According to r²SCAN, KBrCl₃ (space group P1, no. 1) has a bandgap (r2SCAN, SOC not included) of 2.63 eV.